compound; system; method; remark; result
reaction AlH(CH3)2* → Al(CH3)2* + H* on Al-terminated γ-TiAl(110) precovered with 17.5 Al per nm²; 1.37 nm² surface supercell; optB88-vdW//rev-vdW-DF2; "the same calculation in rev-vdW-DF2 missed its lab check on clean surfaces' barriers; an adsorbed state may be short-lived"; "activation energy from the adsorbed reactant 0.57 eV; activation energy of the reverse reaction from the separately adsorbed products 0.24 eV"
scission of surface-bound W(CH3)Cl5 into surface-bound WCl5 and CH3 on W(110); -; RPBE//rev-vdW-DF2; "the path may rise further; the barrier may be far too high, as the path may not begin at the reactant's lowest pose; only an estimate, as no saddle converged; the top lies below the separated reactants or products"; activation energy from the adsorbed reactant -0.09 eV
the reaction AlH(N(CH3)2)* → Al(N(CH3)2)* + H* on Al/Cu-terminated θ-CuAl2(101); -; optB88-vdW//rev-vdW-DF2; the same calculation in rev-vdW-DF2 missed its lab check; activation energy from the adsorbed reactant 0.75 eV
dissociation of adsorbed Al(CH3)2Cl into adsorbed Al(CH3)2 and Cl on CO-precovered Al/Co-terminated CoAl(110) (6.6 CO/nm²); 0.91 nm² surface supercell; rev-vdW-DF2; this method missed its lab check on clean surfaces' barriers; activation energy from the adsorbed reactant 0.64 eV
the reaction SiF2I* → SiFI* + F* on Mo/Si-terminated tetragonal MoSi2(110); -; rev-vdW-DF2; this method missed its lab check; activation energy from the adsorbed reactant 0.93 eV
the reaction HI* → H* + I* on Rh(111) precovered with 1.9 (MeCp) per nm²; 1.57 nm² cell; rev-vdW-DF2; "this method missed its lab check on clean surfaces' barriers; a bond is so stretched that an adsorbate may be little more than its pieces; includes a transfer of charge that depends on the cell, and is probably overstated; the saddle is mainly another motion than the bond's breaking"; activation energy from the adsorbed reactant 0.10 eV
dissociation of adsorbed CH3OH into adsorbed CH3O and H on PF3-precovered Ir(111) (2.9 PF3 per nm²); 1.03 nm² surface supercell; rev-vdW-DF2; this method missed its lab check on clean surfaces' barriers; "activation energy from the adsorbed reactant 0.80 eV; activation energy of the reverse reaction from the separately adsorbed products 0.58 eV; transition-state destabilisation relative to the clean surface, both energies referenced to the gas (positive = less stable) 0.05 eV"
reaction Si3H8* → SiH3SiHSiH3* + H* on Si-terminated PtSi(011) (axes b < a < c) precovered with 4.4 PF3 per nm²; 1.58 nm² surface supercell; optB88-vdW//rev-vdW-DF2; "the same calculation in rev-vdW-DF2 missed its lab check on clean surfaces' barriers; the layer has a lower arrangement that the search missed; the search may have missed a lower arrangement of the layer"; "activation energy from the adsorbed reactant 0.31 eV; apparent activation energy relative to the gas-phase reactant -0.43 eV; transition-state destabilisation relative to the clean surface, both energies referenced to the gas (positive = less stable) -0.05 eV"
reaction Ni(CH2CHCH2)(Cp)* → Ni(CH2CHCH2)* + (Cp)* on Ni-terminated δ-Ni2Si(100) (axes b < a < c) precovered with 3.8 Cl per nm²; 1.05 nm² surface supercell; r2SCAN+rVV10//rev-vdW-DF2; "the same calculation in rev-vdW-DF2 missed its lab check on clean surfaces' barriers; the layer rearranges into a higher form than its reference, and a lower one may exist; close to its periodic image, so may depend on the cell's size; DFT didn't follow the whole path"; "activation energy from the adsorbed reactant 0.53 eV; apparent activation energy relative to the gas-phase reactant -2.20 eV; transition-state destabilisation relative to the clean surface, both energies referenced to the gas (positive = less stable) 1.10 eV"
the reaction Hf(N(CH3)2)4(NH3)* → Hf(N(CH3)2)3(NH3)* + N(CH3)2* on Hf/N-terminated HfN(100); -; r2SCAN+rVV10//rev-vdW-DF2; the same calculation in rev-vdW-DF2 missed its lab check; activation energy from the adsorbed reactant 0.74 eV
the reaction HI* → H* + I* on Ru(0001) precovered with 1.3 dmpd per nm²; 1.59 nm² cell, dmpd: 2,4-dimethylpentadienyl; r2SCAN+rVV10//rev-vdW-DF2; "the same calculation in rev-vdW-DF2 missed its lab check on clean surfaces' barriers; an adsorbed state may be short-lived; the saddle is mainly another motion than the bond's breaking"; activation energy from the adsorbed reactant 0.31 eV
surface reaction AlClF2_ads → AlF2_ads + Cl_ads on RuAl(110), Al/Ru termination; -; rev-vdW-DF2; this method missed its lab check; "activation energy from the adsorbed reactant 0.11 eV; apparent activation energy relative to the gas-phase reactant -1.91 eV"
surface reaction PH2_ads → PH_ads + H_ads on CoSi2(110), Co/Si termination; -; rev-vdW-DF2; this method missed its lab check; activation energy from the adsorbed reactant 0.37 eV
SiH2I2* → SiH2I* + I* on Si-terminated C54-TiSi2(111) with 15.4 F/nm² preadsorbed; 1.36 nm² surface supercell; r2SCAN+rVV10//rev-vdW-DF2; "the same calculation in rev-vdW-DF2 missed its lab check on clean surfaces' barriers; the surface itself rearranges; the layer rearranges into a lower form than its reference; the layer has a lower arrangement that the search missed; counts from the reactant's rearranged layer; the top may be too high, as its layer is in a higher form than the reactant's; may include a further rebuilding of the surface"; activation energy from the adsorbed reactant 2.69 eV
reaction N(CH3)2* → CH3N* + CH3* on Al-terminated D0₂₃-ZrAl3(110); -; rev-vdW-DF2; this method missed its lab check; activation energy from the adsorbed reactant 2.13 eV
the reaction Ni(dmap)2* → Ni(CH3N(CH3)CHCH(CH3)O)(dmap)* + H* on Ni/Si-terminated NiSi(111) precovered with 1.3 dmap per nm²; 1.54 nm² cell, dmap: 1-dimethylamino-2-propoxide; r2SCAN+rVV10//rev-vdW-DF2; "the same calculation in rev-vdW-DF2 missed its lab check on clean surfaces' barriers; further bonds break past the saddle"; "activation energy from the adsorbed reactant 1.81 eV; apparent activation energy relative to the gas-phase reactant -2.69 eV"
reaction Al(C2H5)(Cp)* → Al(C2H5)* + (Cp)* on Al/Cu-terminated η2-CuAl(001) (axes b < c < a); -; r2SCAN+rVV10//rev-vdW-DF2; the same calculation in rev-vdW-DF2 missed its lab check; activation energy from the adsorbed reactant 0.09 eV
elementary step SiH2I2* → SiH2I* + I* on RuSi(110) (CsCl structure, Ru/Si termination) precovered with 14.4 Si nm⁻²; 0.97 nm² surface supercell; RPBE//rev-vdW-DF2; the reactant is unbound in this method, so this means little; activation energy from the adsorbed reactant 0.88 eV
the reaction MoCl4* → MoCl3* + Cl* on Mo(110) precovered with 7.1 NH per nm²; 1.12 nm² cell; RPBE//rev-vdW-DF2; "the layer rearranges into a higher form than its reference, and a lower one may exist; it may split as it lands; the layer has a lower arrangement that the search missed; the search may have missed a lower arrangement of the layer"; activation energy from the adsorbed reactant 0.29 eV
scission of surface-bound CH3NC(CH3)(O)NCH2 into surface-bound CH3NC(CH3)O and CH2N on Co(0001); -; RPBE//rev-vdW-DF2; -; activation energy from the adsorbed reactant 0.20 eV
CH2CHCH2O(a) → CH2CHCHO(a) + H(a) on the Ni(111) facet; -; rev-vdW-DF2; this method missed its lab check; activation energy from the adsorbed reactant 0.45 eV
reaction Co(CH3CH(CH2)NC(CH3)NCH(CH3)CH3)* → Co* + CH3CH(CH2)NC(CH3)NCH(CH3)CH3* on Co/Si-terminated CoSi(100) precovered with 15.4 Si per nm²; 1.56 nm² surface supercell; RPBE//rev-vdW-DF2; "the surface itself rearranges; the layer rearranges into a higher form than its reference, and a lower one may exist; the layer is metastable"; activation energy from the adsorbed reactant 1.18 eV
RhCl(CO)2* → RhCl(CO)* + CO* on the (110) face of RhAl, Al/Rh-terminated, with 4.0 C2H5 nm⁻² preadsorbed; 1.01 nm² surface supercell; optB88-vdW//rev-vdW-DF2; the same calculation in rev-vdW-DF2 missed its lab check on clean surfaces' barriers; "activation energy from the adsorbed reactant 0.20 eV; apparent activation energy relative to the gas-phase reactant -2.80 eV; transition-state destabilisation relative to the clean surface, both energies referenced to the gas (positive = less stable) 0.31 eV"
splitting of CH2NH2* into CH2* and NH2* on the Ni2Al3(10-11) surface with aluminum as the outermost layer; -; rev-vdW-DF2; this method missed its lab check; activation energy from the adsorbed reactant 1.39 eV